Calculated properties

Ru2Al3 (I4/mmm) by DFT-r2SCAN => electronic density of states near the Fermi level (within about 0.4 eV) 0.278 states/eV per atom
TiMoAl6 (C2/m), neutral V_Al (next to 8 Al, 3 Mo and 1 Ti), supercell size: 24 atoms by DFT-PBEsol => electronic density of states near the Fermi level (within about 0.4 eV) 0.418 states/eV per atom